Calculated properties

We ran DFT-r2SCAN on LaPt2SbAs (P4/nmm) and found that its density of states at the Fermi level is 0.28 per eV per atom.
When CaZn3Si2 (C2/m) is calculated with DFT-r2SCAN, the density of states at the Fermi level is 0.19 per eV per atom.
When LaSc4Al5 (P4/mmm) is calculated with DFT-r2SCAN, the density of states at the Fermi level is 0.43 per eV per atom.
When Ca2Pd6Ge (C2/m) is calculated with DFT-r2SCAN, the density of states at the Fermi level is 0.25 per eV per atom.
We ran r2SCAN+rVV10 on BaGaBi2 (P4/mmm) and found that its density of states at the Fermi level is 0.40 per eV per atom.
We ran DFT-r2SCAN on Sc2Ga2Al (Fdd2) and found that its density of states at the Fermi level is 0.67 per eV per atom.
When Bi3IrO7 (P-1) is calculated with DFT-r2SCAN, the density of states at the Fermi level is 0.099 per eV per atom.
When CuGeTe4 (C2/m) is calculated with r2SCAN+rVV10, the density of states at the Fermi level is 0.55 per eV per atom.
When Sc3ZrN4 (Cmmm) is calculated with DFT-r2SCAN, the density of states at the Fermi level is 0.15 per eV per atom.
When Ba2AgAuAs2 (P-6m2) is calculated with r2SCAN+rVV10, the density of states at the Fermi level is 0.017 per eV per atom.
We ran DFT-r2SCAN on Mg4Rh2Cu (R-3m) and found that its density of states at the Fermi level is 0.33 per eV per atom.
We ran DFT-r2SCAN on Sc2MgTi (P4/mmm) and found that its density of states at the Fermi level is 0.33 per eV per atom.
When La2YSe4 (Cmcm) is calculated with r2SCAN+rVV10, the density of states at the Fermi level is 0.41 per eV per atom.
When ScAuSb2 (Cm) is calculated with DFT-r2SCAN, the density of states at the Fermi level is 0.34 per eV per atom.
We ran DFT-r2SCAN on Y2Co2In (C2/c) and found that its density of states at the Fermi level is 0.83 per eV per atom.
When Ca3NiGa3 (C2/m) is calculated with DFT-r2SCAN, the density of states at the Fermi level is 0.53 per eV per atom.
When ScMn2Al (P4mm) is calculated with DFT-r2SCAN, the density of states at the Fermi level is 0.42 per eV per atom.
We ran r2SCAN+rVV10 on CrTi2Te6 (P-3m1) and found that its density of states at the Fermi level is 0.41 per eV per atom.
When ScZnGa (P-6m2) is calculated with DFT-r2SCAN, the density of states at the Fermi level is 0.56 per eV per atom.
We ran DFT-r2SCAN on VNiSb (P4/nmm) and found that its density of states at the Fermi level is 0.52 per eV per atom.
When Sc5MgAu4 (P4/mmm) is calculated with DFT-r2SCAN, the density of states at the Fermi level is 0.69 per eV per atom.
When Sc6Ir5Ag (Immm) is calculated with DFT-r2SCAN, the density of states at the Fermi level is 0.38 per eV per atom.
We ran DFT-r2SCAN on Sc6Pt5Ag (Immm) and found that its density of states at the Fermi level is 0.64 per eV per atom.
We ran DFT-r2SCAN on NaAuGe (Imm2) and found that its density of states at the Fermi level is 0.26 per eV per atom.
We ran DFT-r2SCAN on Y5Si4 (P2_1/c) and found that its density of states at the Fermi level is 0.44 per eV per atom.
When Zr2ZnIn5 (Pbam) is calculated with DFT-r2SCAN, the density of states at the Fermi level is 0.34 per eV per atom.
When YIrAl4 (Pmma) is calculated with DFT-r2SCAN, the density of states at the Fermi level is 0.25 per eV per atom.
When Y4Al3Si (Imm2) is calculated with DFT-r2SCAN, the density of states at the Fermi level is 0.49 per eV per atom.
We ran DFT-r2SCAN on Ac2CoSi3 (Fmmm) and found that its density of states at the Fermi level is 0.43 per eV per atom.
We ran DFT-r2SCAN on ScHfFeRh (P4mm) and found that its density of states at the Fermi level is 0.28 per eV per atom.
When LiYbBi (Pnma) is calculated with r2SCAN+rVV10, the density of states at the Fermi level is 0.22 per eV per atom.
When SrTiPt (P4/nmm) is calculated with DFT-r2SCAN, the density of states at the Fermi level is 0.85 per eV per atom.